Compound  Space group  Functional  Mean Bader basin volume (Ti) [Å³]  Mean Bader basin volume (Mo) [Å³]
TiMo7  R-3m  r2SCAN meta-GGA  10.1  16.4